Computed values

compound & system & method & remark & result \\
\hline
H-covered Si(001)-2×1, strained by −1.5% in its plane & reaction H* + H* → H2(g) (recombinative desorption) at neighbouring atoms of two dimers in one row (Si-H and Si-H), 2.29 nm² cell & transition-state theory on HSE06-D3(BJ)//r2SCAN+rVV10 & r2SCAN+rVV10 missed its lab check on barriers & log10 of the rate constant of crossing the barrier in s⁻¹ (400 °C) -2.9; log10 of the rate constant of crossing the barrier in s⁻¹ (600 °C) 1.1; log10 of the rate constant of crossing the barrier in s⁻¹ (800 °C) 3.5; log10 of the rate constant of crossing the barrier in s⁻¹ (1000 °C) 5.2 \\
OH-terminated α-cristobalite SiO$_{2}$(101), 4.9 single SiOH/nm² & reaction O-Zr(C5H5)(NMe2)2* + H2O + H2O → O-Zr(C5H5)(NMe2)(OH)* + HNMe2 + H2O (co-reactant's ligand exchange; following O-H* + ZrCp(NMe2)3 → O-Zr(C5H5)(NMe2)2* + HNMe2; the grafted Zr is bonded to one O of the surface), surface cell area 1.63 nm² & transition-state theory on rev-vdW-DF2//r2SCAN+rVV10 & r2SCAN+rVV10 missed its lab check on barriers; a higher saddle may lie on the way; the products lie above the transition state & log10 of the rate constant of crossing the barrier in s⁻¹ (from the adsorbed state, 100 °C) 5.1; log10 of the rate constant of crossing the barrier in s⁻¹ (from the adsorbed state, 200 °C) 6.8; log10 of the rate constant of crossing the barrier in s⁻¹ (from the adsorbed state, 300 °C) 7.9; log10 of the rate constant of crossing the barrier in s⁻¹ (from the adsorbed state, 400 °C) 8.7 \\